DFT results

amorphous SiO₂ with 4.1×10¹⁴ OH/cm², RuO4 adsorbed on a full inhibitor layer of benzotriazole (bound by benzotriazole + OH* → C6H4N3* + H2O; 2.1 per nm²), less one molecule per cell,, 1.45 nm² periodic slab model | r²SCAN+rVV10 (remark: one patch of a glass that a learned potential made; the reference layer relaxed to a lower form; the slab has a lower form) | closest approach of the molecule's Ru to any surface O atom 3.17 Å | Ru height of the precursor above the pristine layer's top heavy atom -0.7 Å | net Bader charge on the adsorbed molecule -0.03 e